Simulation summary

a freestanding (011)-oriented nonpolar Pbcn Hf0.5Zr0.5O2 thin film with a thickness of 8 cation layers (indexing cell: 4.9 × 5.7 × 5.2 Å, cation order: alternating Hf/Zr planes, H2O coverage: 2 per 38 Å² cell on each face) was studied in PBEsol on r2SCAN+rVV10 geometries (remark: not checked against measurements), where its energy of the parent bulk crystal relative to the bulk monoclinic (P21/c) phase equals 146.2 meV per cation.
The band of the Si-O stretch of OH bonded to Si (mixed with the motion of the slab's own bonds; bend of OH bonded to Si; one mode per cell) at the reacting site after the step H2O(g) → OH* + H* (at the two atoms of one dimer (bare Si and bare Si)) on clean, 2×1-reconstructed (001) face of silicon (2.4 nm² surface cell) was studied in DFT-PBEsol (remark: not checked against measurements; the product may have lower forms), where its absolute IR intensity A per cell (E-field perpendicular to the surface) equals 1.1 km/mol.
Within r2SCAN+rVV10, a free-standing (001) film of 6 cation layers cut from monoclinic (P21/c) ZrO2 (2×1 cell, bare, doped with 2 Dy for Zr and 1 O vacancy per 54 Å² cell, dopants in the outermost cation layer) (remark: not checked against measurements) is found to have a mean Δ bond vector, doped vs undoped, in cation layer 1 from the dopant-side face of 0.66 Å, a mean Δ bond vector, doped vs undoped, in cation layer 2 from the dopant-side face of 0.30 Å, a mean Δ bond vector, doped vs undoped, in cation layer 3 from the dopant-side face of 0.14 Å, a mean Δ bond vector, doped vs undoped, in cation layer 4 from the dopant-side face of 0.07 Å, a mean Δ bond vector, doped vs undoped, in cation layer 5 from the dopant-side face of 0.05 Å and a mean Δ bond vector, doped vs undoped, in cation layer 6 from the dopant-side face of 0.04 Å.
*MoO2I2 → *MoOI2 + *O on Mo(110) predosed with silicon to 10.7 atoms nm⁻² (supercell area of 1.12 nm²) was studied in RPBE//rev-vdW-DF2 (remark: the surface itself rearranges; the layer rearranges into a higher form than its reference, and a lower one may exist; DFT didn't follow the whole path; a reactant or product has no intact minimum), where its TS energy vs. gas-phase reactant equals -1.43 eV and its change in transition-state energy from the clean surface, with both energies relative to the gas equals 2.21 eV.
Within DFT-r2SCAN, a free-standing 1.86 nm thick (100) film of ScAl [Pm-3m] (11 atomic layers, both faces Al-terminated) (remark: not checked against measurements) is found to have a formation energy per atom relative to the bulk compound at 0 K (chemical potential of excess atoms taken from aluminum metal) of 0.158 eV/atom and an excess energy normalised by nominal surface area (T = 0 K, extra atoms referred to aluminum metal) of 1.22 J/m².
Within harmonic transition-state theory on RPBE//rev-vdW-DF2, decomposition of Zr(C2H4)Br3* to ZrBr3* + C2H4* on D0₂₃-structured (I4/mmm) ZrAl3(110) with Al termination is found to have a log₁₀ of the forward rate constant kf (s⁻¹) at 200 °C of 6.2, a log₁₀ of the forward rate constant kf (s⁻¹) at 300 °C of 7.4, a log₁₀ of the forward rate constant kf (s⁻¹) at 400 °C of 8.3 and a log10 of the reverse rate constant in s⁻¹ at 300 °C, per site at unit coverages of 9.3.
A pair made of W incorporated on the Mo sublattice and a S-site vacancy in 2H-MoS2 [P63/mmc, hexagonal] (2H polytype, at the measured lattice, charge 0, atom: Mo with 5 S at 2.37 to 2.39 Å and 1 W at 3.06 Å, 2.4 Å from the defect) was studied in r2SCAN ΔSCF (remark: such values missed their lab check, which had only other elements), where its Mo 3d core-level shift relative to the perfect crystal equals -0.14 eV, its initial-state Mo 3d binding-energy shift with respect to the pristine crystal equals -0.04 eV and its screening contribution to the Mo 3d binding-energy shift with respect to the pristine crystal equals -0.10 eV.
Within r2SCAN+rVV10, polar Pca2₁ ZrO2 with cation-site V and anion-site N fractions of 6.25% and 3.12% respectively (zero external stress, random alloy modelled by one Zr30V2O62N2 SQS) (remark: not checked against measurements) is found to have a tr(ε∞)/3 of 5.24.